First-principles data

optB88-vdW//rev-vdW-DF2 predicts that the decomposition of surface-bound NH₃ to surface-bound NH₂ and H on Ru(0001) with 9.8 coadsorbed CH per nm² (slab cell with a surface area of 1.02 nm²) (remark: not checked against measurements) has a ΔE_rxn (species adsorbed separately) of -0.04 eV.

r²SCAN-D4//ωB97X-D3(BJ) gives H⁻ formation from gaseous NHBr₂ by electron-induced ion-pair dissociation, leaving NBr₂⁺ (remark: not checked against measurements) a thermodynamic threshold energy at 0 K of 12.09 eV.

r2SCAN gives one impact of a neutral 25 eV Ar atom on non-crystalline SiO₂ having 1.4 free OH groups per nm² of surface (incident along the normal, on a line that passes 1.52 Å from O 3.6 Å below the top and 1.12 Å from O 6.3 Å below the top, slab at 0 K, at the moment of the greatest force on the projectile) (remark: not checked against measurements; one trajectory, not a mean; a learned potential made the glass) an E_pot relative to the resting slab plus the isolated projectile of 15.14 eV.

r2SCAN predicts that a freestanding (100) thin film (t = 1.43 nm) of Cu in Fm3̄m, cubic (8 ML thick) has a density of states at the Fermi level of 0.286 states/(eV atom).

r²SCAN+rVV10//rev-vdW-DF2 predicts that CCF* → CF* + C* on Ir(111) (remark: the same calculation in rev-vdW-DF2 missed its lab check; the saddle has no imaginary mode on a rigid slab; DFT didn't follow the whole path) has an activation barrier relative to the adsorbed reactant of 0.48 eV.

PBEsol ΔSCF on r²SCAN+rVV10 geometries predicts that a surface Ta atom (bonded to 5 N, and to C of the adsorbate; 0.6 Å below the adsorbate-free surface's top heavy atom; one of 3 alike) beside intact adsorbed aniline on clean, distorted cubic TaN(100) surface (coverage 0.65 × 10¹⁴ cm⁻²) (remark: its lab check passed, but had no case like this; the thin slab distorts; the surface is metastable, as it has a lower form; the slab is probably too thin, so it may be 0.4 eV off) has a Ta 4f7/2 binding energy shift relative to the substrate peak of -0.21 eV.

r2SCAN gives a native carbon interstitial next to a native carbon interstitial (Cᵢ–Cᵢ) in 4H-SiC (4H polytype, charge 0, Cs symmetry, atom: the other of the defect's two C, with 2 C and 2 Si as neighbours) an on-site force constant along the stiffest axis (all other atoms fixed) of 63.6 eV/Å², a middle eigenvalue of the on-site force-constant matrix with all other atoms held fixed of 53.8 eV/Å² and an on-site force constant along the softest direction (all other atoms fixed) of 10.6 eV/Å².

scalar-relativistic r²SCAN gives a free pair of neutral nickel and tin atoms (CM-frame energies, classical scattering off the repulsive wall of the lowest electronic state found) (remark: not checked against measurements) a MTCS at 100 eV of 4.32 Å², a MTCS at 300 eV of 2.77 Å², a MTCS at 1000 eV of 1.49 Å² and a MTCS at 3000 eV of 0.799 Å².

r2SCAN gives an H atom (neighbours In at 1.72 Å (which has 5 O); nearest O at 2.38 and 2.66 Å) at interstitial H (charge -1; as H on metal; nearest metals In at 1.7 Å, Ga at 2.5 Å, Ga at 2.6 Å, Ga at 3.3 Å and Ga at 3.3 Å) in amorphous mixed oxide of indium, gallium and zinc in the atomic proportions 2:2:1 (remark: such values missed their lab check, which had only other elements; a learned potential made the glass; the structure isn't a minimum in HSE06; usually not the lowest form at this charge) a ²H quadrupolar coupling constant (C_Q) of 0.057 MHz and an EFG asymmetry parameter η of 0.25.

PBE0-D3(BJ)/SMD//B3LYP-D4 gives Si–O bond cleavage in Si(OH)₃-OSiF₃ (a cluster model of SiO₂) by HF together with H₃O⁺ in aqueous solution (associative reaction path, 1 M etchant as a preformed complex, 3 added explicit waters) (remark: this method missed its lab check) a Gibbs free energy of association of the separated reactants into the reactant complex at 25 °C of 24.2 kJ mol⁻¹, a G_rel of the Si–F bond-forming, H-transfer transition state TS1 (25 °C, zero at separated reactants) of 50.2 kJ mol⁻¹, a free energy of the adduct intermediate relative to the isolated reactants at 25 °C of 25.4 kJ mol⁻¹, a G(TS2) − G(separated reactants) for Si–O bond breaking with H transfer at 25 °C of 44.3 kJ mol⁻¹ and a product-complex free energy at 25 °C, referenced to the free reactants of 15.3 kJ mol⁻¹.

r2SCAN predicts that a titanium atom occupying a gallium lattice site next to a native oxygen interstitial (Ti_Ga–Oᵢ) in monoclinic Ga₂O₃ (+1 charge state, on 6-fold gallium and 3-fold oxygen sites, in C1 symmetry) has a length of the defect's O-O bond of 1.491 angstrom and a total magnetic moment (spin contribution) of 0 μB.

HSE06 predicts that Al on Si's site next to a vacancy of N in Si2N2O in Cmc21 (charge -1, spin 1/2, about C1 symmetry, nucleus: Si with 1 O at 1.65 Å and 2 N at 1.74 to 1.76 Å, with the most spin) has an integrated spin magnetization in the atom's Voronoi volume of 0.314 electrons, a s-projected spin magnetization within the atom's PAW sphere of 0.077 electrons, a net p-electron spin within the atom's projector augmented-wave sphere of 0.107 electrons and a d-orbital spin population in the atom's PAW sphere of 0.006 electrons.